| compound | symmetry | case | functional | computed smallest valence-to-conduction band gap at the same k-point [eV] |
|---|---|---|---|---|
| rhombohedral F4NaTl | #166 | - | DFT (PBEsol) | 2.982 |
| tetragonal BaO6SrZr2 | #123 | ε = +1.5% along [100], all other strain components zero | PBE0@PBE | 6.081 |
| SnHfSiO6 | P2 | -2% biaxial strain in the (001) plane | DFT (PBE) | 3.459 |
| Sc2InN3 | I4/mmm | -0.5% biaxial strain in the (001) plane | mBJ | 1.562 |